Calculated properties

aqueous cleavage of the Si-Br bond of Si(SiH3)3-Br (a cluster model of silicon after a halogen's etch) by water (helped by NH4⁺), 3 extra explicit H2O, [etchant] = 1 M, associative pathway | LC-ωPBE-D3(BJ)/SMD//B3LYP-D4 (remark: this method missed its lab check) | Gibbs energy barrier at 25 °C (largest rise from the reactants or any minimum reached first): 37.7 kJ/mol | log10 of the Eyring rate per bond in s⁻¹ (25 °C, 1 mol/L of etchant): 6.2
Ge-Ge bond cleavage in Ge(GeH3)F2-GeH3 (a cluster model of germanium) by HF2⁻ in aqueous solution, 3 extra explicit H2O, [etchant] = 1 M, associative pathway | ωB97M-V/SMD//B3LYP-D4 (remark: this method missed its lab check; the vibrations don't confirm a saddle; B3LYP-D4 and ωB97M-V disagree, so the saddle may be misplaced; ωB97M-V's barriers for Ge and SiGe are far above those from measured etch rates) | Gibbs energy barrier at 25 °C (largest rise from the reactants or any minimum reached first): 127.8 kJ/mol | log10 of the Eyring rate per bond in s⁻¹ (25 °C, 1 mol/L of etchant): -9.6 | log10 of the second-order Eyring rate constant per bond in L mol⁻¹ s⁻¹ (25 °C, dilute limit): -9.6
aqueous Ga(OH)2(H2O)-PH2 + HF reaction (Ga–P cleavage, GaP cluster model), pathway with the entering group first bound to the metal, at 1 M etchant with 2 more explicit waters | PBE0-D3(BJ)/SMD//B3LYP-D4 (remark: this method missed its lab check; the metal has fewer neighbors than in many solids, so may react far more easily than its film; the metal may hold too few waters; ωB97M-V's barriers on metals are below measured ones) | Gibbs energy barrier at 25 °C (largest rise from the reactants or any minimum reached first): 57.0 kJ/mol | log10 of the Eyring rate per bond in s⁻¹ (25 °C, 1 mol/L of etchant): 2.8
aqueous cleavage of the B-N bond of B(OH)2-NHBH2 (a cluster model of boron nitride) by HF, 3 extra explicit H2O, [etchant] = 1 M, associative pathway | LC-ωPBE-D3(BJ)/SMD//B3LYP-D4 (remark: this method missed its lab check) | Gibbs energy barrier at 25 °C (largest rise from the reactants or any minimum reached first): 65.2 kJ/mol | log10 of the Eyring rate per bond in s⁻¹ (25 °C, 1 mol/L of etchant): 1.4
aqueous Ge(OH)3-OGe(OH)3 + H3PO4 reaction (Ge–O cleavage, GeO2 cluster model), 3 extra explicit H2O, [etchant] = 1 M, associative pathway | r2SCAN-D4/SMD//B3LYP-D4 (remark: this method missed its lab check) | Gibbs energy barrier at 25 °C (largest rise from the reactants or any minimum reached first): 24.5 kJ/mol | log10 of the Eyring rate per bond in s⁻¹ (25 °C, 1 mol/L of etchant): 8.5
wet chemical oxidation of the Ge-Si bond in SiGe (cluster model Ge(GeH3)2(OH)-SiH3) by HO2⁻ in water, with 3 extra water molecules treated explicitly, 1 mol L⁻¹ etchant, oxidation via a multistep mechanism | ωB97M-V/C-PCM//B3LYP-D4 (remark: this method missed its lab check; a lower path may exist; ωB97M-V's barriers for Ge and SiGe are far above those from measured etch rates) | Gibbs energy barrier at 25 °C (largest rise from the reactants or any minimum reached first): 30.6 kJ/mol | log10 of the Eyring rate per bond in s⁻¹ (25 °C, 1 mol/L of etchant): 7.4
aqueous cleavage of the Si-Si bond of SiF-Si across the dimer of a nine-atom cage cut from Si(100) and capped with H (a cluster model of silicon) by F⁻, 3 additional explicit water molecules, 1 M etchant, associative pathway, not the lowest path found | ωB97M-V/SMD//B3LYP-D4 (remark: this method missed its lab check; rough, as a constrained structure stands in for a saddle) | Gibbs energy barrier at 25 °C (largest rise from the reactants or any minimum reached first): 42.3 kJ/mol
aqueous HF/acetic acid etch step that breaks the Si-O bond of the SiO2 model cluster Si(OSiH3)3-OH, microsolvated by 3 additional H2O, c(preassociated etchant) = 1 mol/L, associative path | PBE0-D3(BJ)/SMD//B3LYP-D4 (remark: this method missed its lab check) | Gibbs energy barrier at 25 °C (largest rise from the reactants or any minimum reached first): 57.1 kJ/mol | log10 of the Eyring rate per bond in s⁻¹ (25 °C, 1 mol/L of preassociated etchant): 2.8
aqueous cleavage of the Si-O bond of Si(OSi(OH)3)2F-OSi(OH)3 (a cluster model of SiO2) by OH⁻, 3 extra explicit H2O, [etchant] = 1 M, associative pathway | r2SCAN-D4/SMD//B3LYP-D4 (remark: this method missed its lab check) | Gibbs energy barrier at 25 °C (largest rise from the reactants or any minimum reached first): 58.0 kJ/mol | log10 of the Eyring rate per bond in s⁻¹ (25 °C, 1 mol/L of etchant): 2.6
cleavage of the Si–Si bond in the Si cluster model SiH2(OH)-SiH(SiH3)2 by aqueous OH⁻, 1 M etchant, +3 explicit H2O, direct reaction, no adduct formed | DLPNO-CCSD(T)/CBS//B3LYP-D4 plus ωB97M-V/SMD solvation (remark: this method missed its lab check) | Gibbs energy barrier at 25 °C (largest rise from the reactants or any minimum reached first): 83.6 kJ/mol | log10 of the Eyring rate per bond in s⁻¹ (25 °C, 1 mol/L of etchant): -1.9
Si–Si bond breaking by F⁻ attack on Si(SiH3)(OH)2-SiH3 in water (cluster model for Si), 3 extra explicit H2O, [etchant] = 1 M, associative pathway | ωB97M-V/C-PCM//B3LYP-D4 (remark: this method missed its lab check) | Gibbs energy barrier at 25 °C (largest rise from the reactants or any minimum reached first): 36.6 kJ/mol | log10 of the Eyring rate per bond in s⁻¹ (25 °C, 1 mol/L of etchant): 6.4
rupture of the Si–O bond of SiF3-OSiH3 (a molecular model of SiO2) by H2PO4⁻-assisted water attack in aqueous medium, 3 additional explicit water molecules, 1 M etchant, associative pathway, not the lowest path found | ωB97M-V/SMD//B3LYP-D4 (remark: this method missed its lab check) | Gibbs energy barrier at 25 °C (largest rise from the reactants or any minimum reached first): 54.5 kJ/mol